With PBEsol, we obtain for ordered Ge0.75Si0.25 [#115] (+3% biaxial strain in the (001) plane, other dimensions held) an elastic strain energy of 20.00 meV per atom and a mean in-plane stress σ∥ (positive = tensile) of 4.525 GPa.

With GFN1-xTB (tight binding), we obtain for ordered In0.5Al0.5P [#156] (-1.5% biaxial strain in the (0001) plane) an elastic strain energy of 4.752 meV per atom and a mean in-plane stress σ∥ (positive = tensile) of -2.179 GPa.

Calculations on B2 PdCu [#221] (-1.2% biaxial strain in the (001) plane) with MEAM (force field) yield an elastic strain energy of 0.370 meV per atom and a mean in-plane stress σ∥ (positive = tensile) of -0.347 GPa.

With PET-OMat-S (machine-learned potential), we obtain for ordered CdS0.5Te0.5 [#115] (+1.5% biaxial strain in the (001) plane) an elastic strain energy of 1.921 meV per atom and a mean in-plane stress σ∥ (positive = tensile) of 0.647 GPa.

With MACE-MPA-0 (machine-learned potential), we obtain for HgF2 [Fm-3m] (-0.8% uniaxial strain along [111]) an elastic strain energy of 0.049 meV per atom and a uniaxial normal stress (compression negative) of -0.127 GPa.

Calculations on Na3As-type Na3P (+2% biaxial strain in the (0001) plane) with PBEsol yield an elastic strain energy of 2.658 meV per atom and a mean in-plane stress σ∥ (positive = tensile) of 1.328 GPa.

With MACE-MPA-0 (machine-learned potential), we obtain for silver subfluoride (Ag2F) [P-3m1] (+2% uniaxial strain along [1-100]) an elastic strain energy of 0.976 meV per atom and a uniaxial normal stress (compression negative) of 1.014 GPa.

With PBEsol, we obtain for rocksalt BaS [#225] (+2.4% biaxial strain in the (001) plane) (remark: doubtful) an elastic strain energy of 11.40 meV per atom.

Calculations on W [Im-3m] (-2% biaxial strain in the (001) plane) with GFN1-xTB (tight binding) yield an elastic strain energy of 18.39 meV per atom and a mean in-plane stress σ∥ (positive = tensile) of -8.673 GPa.

With PBE, we obtain for zinc-blende GaAs [F-43m] (+3% biaxial strain in the (111) plane) an elastic strain energy of 16.59 meV per atom and a mean in-plane stress σ∥ (positive = tensile) of 3.694 GPa.

Calculations on B2NAs [#115] (-1.5% uniaxial strain along [110]) with PBEsol yield an elastic strain energy of 2.184 meV per atom and a uniaxial normal stress (compression negative) of -4.920 GPa.

With r2SCAN, we obtain for ordered In0.5Al0.5N [#156] (+1.6% biaxial strain in the (0001) plane, other dimensions held) an elastic strain energy of 7.583 meV per atom and a mean in-plane stress σ∥ (positive = tensile) of 5.795 GPa.

With PET-OMat-S (machine-learned potential), we obtain for cristobalite-type BPO4 [#82] (+1.5% biaxial strain in the (001) plane, other dimensions held) an elastic strain energy of 1.720 meV per atom and a mean in-plane stress σ∥ (positive = tensile) of 1.623 GPa.

Calculations on ordered In0.5Ga0.5N [#160] (+0.5% uniaxial strain along [0001]) with GFN1-xTB (tight binding) yield an elastic strain energy of 0.120 meV per atom and a uniaxial normal stress (compression negative) of 0.553 GPa.

Calculations on zincblende GaSb [#216] (+3% uniaxial strain along [001]) with SevenNet-l3i5+D3(BJ) (machine-learned potential) yield an elastic strain energy of 2.590 meV per atom and a uniaxial normal stress (compression negative) of 1.036 GPa.

With PET-OMAD-S (machine-learned potential), we obtain for MgAl2O4 spinel [#227] (-3% uniaxial strain along [001], other dimensions held) an elastic strain energy of 7.120 meV per atom and a uniaxial normal stress (compression negative) of -8.017 GPa.

Calculations on Zn2SeTe [P-4m2] (-3.6% biaxial strain in the (001) plane) with PBE yield an elastic strain energy of 15.74 meV per atom and a mean in-plane stress σ∥ (positive = tensile) of -2.743 GPa.

With rev-vdW-DF2, we obtain for Si2CSn [#42] (+2% uniaxial strain along [001]) an elastic strain energy of 3.545 meV per atom and a uniaxial normal stress (compression negative) of 2.972 GPa.

With MACE-MPA-0 (machine-learned potential), we obtain for wurtzite ZnO [P63mc] (+1.5% uniaxial strain along [0001]) an elastic strain energy of 1.267 meV per atom and a uniaxial normal stress (compression negative) of 2.211 GPa.

With LAK, we obtain for B3 BeTe (-1.6% biaxial strain in the (001) plane) an elastic strain energy of 4.327 meV per atom and a mean in-plane stress σ∥ (positive = tensile) of -1.897 GPa.

Calculations on ordered Ge0.25Si0.75 [#42] (+1% uniaxial strain along [100]) with PET-OMat-S (machine-learned potential) yield an elastic strain energy of 1.030 meV per atom and a uniaxial normal stress (compression negative) of 1.465 GPa.

With SevenNet-0 (machine-learned potential), we obtain for delta′-NbN [#194] (+2% biaxial strain in the (0001) plane, other dimensions held) an elastic strain energy of 18.18 meV per atom and a mean in-plane stress σ∥ (positive = tensile) of 13.16 GPa.

With PET-OMat-S (machine-learned potential), we obtain for InAl2PAs2 [#156] (-1.5% uniaxial strain along [1-100]) an elastic strain energy of 1.525 meV per atom and a uniaxial normal stress (compression negative) of -1.346 GPa.

Calculations on ZrTe [#187] (-1.2% uniaxial strain along [0001]) with PET-OMAD-S (machine-learned potential) yield an elastic strain energy of 1.483 meV per atom and a uniaxial normal stress (compression negative) of -1.704 GPa.